Calculations on a (100)-oriented freestanding β-Ga2O3 (C2/m) film 6 cation layers thick (indices based on a 12.2 × 3.0 × 5.8 Å unit cell, 2×1 supercell, coverage of 4 H2O per 35 Å² on each side) with r2SCAN+rVV10 (remark: not checked against measurements) yield a mean Bader charge on H2O at the surface with no bonds to cations of 0.00 e, an average metal–H2O bond length of surface μ_1-H2O of 2.04 Å and a net Bader charge averaged over surface H2O units each bonded to 1 metal ion of 0.03 e.
With r2SCAN+rVV10, we obtain for a free-standing (100) slab of polar orthorhombic (Pca21) HfO2 with 6 cation layers (c as the polar axis, uptake of 4 H2O per surface in a 25 Å² cell) (remark: not checked against measurements) a mean Bader charge on H2O at the surface with no bonds to cations of 0.00 e.
With r2SCAN+rVV10, we obtain for a free-standing (101) slab of polar orthorhombic (Pca21) Hf0.5Zr0.5O2 with 8 cation layers (spontaneous polarization along c, Hf/Zr/Hf/Zr plane sequence, 4 H2O/37 Å² adsorbed on each face, 1 H⁺/37 Å² shifted from the + face to the − face) (remark: not checked against measurements) a mean Bader charge of H2O bound to no cations (at the polarization's negative face) of -0.02 e, an average cation–H2O bond length for 1-fold coordinated H2O on the negative polar surface of 2.30 Å and a mean Bader charge of H2O ligands bound to 1 cation on the face at the negative end of the polarization of 0.00 e.